Simulation summary

hfac* + H2O* → Hhfac* + OH* on Rh(211), Hhfac: hexafluoroacetylacetone (enol), hfac: hexafluoroacetylacetonate
functional: RPBE//rev-vdW-DF2
energy barrier measured from the isolated adsorbed reactants: 0.51 eV

step in which adsorbed CH2CHCHCH2O and adsorbed O react to give adsorbed CH2CHCCH2O and adsorbed OH on Ru(10-15)
functional: rev-vdW-DF2
remark: this method missed its lab check
energy barrier measured from the isolated adsorbed reactants: 1.90 eV